Simulation summary

DFT (PBEsol) run on Li2NaTa3O9 (No. 164) finished: formation enthalpy = -2.65 eV/atom